Computed values

* gaseous Mo((CH3)3CNH)Br3: ωB97M-V//ωB97X-D3(BJ) (remark: the singlet is spin-contaminated, so the true gap may be twice this) E(singlet) − E(triplet) 31.4 kJ mol⁻¹
* gaseous Ir(HCOO)Cl2: ωB97M-V//ωB97X-D3(BJ) (remark: the singlet is spin-contaminated, so the true gap may be twice this; strong spin-orbit coupling is left out) E(singlet) − E(triplet) 29.8 kJ mol⁻¹
* gaseous Pt(NH2)F5: PBE0-D3(BJ)//ωB97X-D3(BJ) (remark: the singlet is spin-contaminated, so the true gap may be twice this; strong spin-orbit coupling is left out) E(singlet) − E(triplet) 4.8 kJ mol⁻¹
* gaseous Ni(SiHCl2)(dmap), dmap: 1-dimethylamino-2-propoxide: PW6B95-D3(BJ)//ωB97X-D3(BJ) (remark: a ground state's spin is unsure) E(singlet) − E(triplet) 7.5 kJ mol⁻¹
* gaseous RhO(C2H4)2(acac), acac: acetylacetonate: r2SCAN-D4//ωB97X-D3(BJ) (remark: the singlet is spin-contaminated, so the true gap may be twice this) E(singlet) − E(triplet) 34.6 kJ mol⁻¹
* gaseous Mo(CH3CH(CH3)O)I3: r2SCAN-D4//ωB97X-D3(BJ) (remark: the singlet is spin-contaminated, so the true gap may be twice this) E(singlet) − E(triplet) 37.1 kJ mol⁻¹
* gaseous Ni(CH3N(CH3)NH)(tmeda)Cl, tmeda: tetramethylethylenediamine: r2SCAN-D4//ωB97X-D3(BJ) (remark: a ground state's spin is unsure) E(singlet) − E(triplet) -12.5 kJ mol⁻¹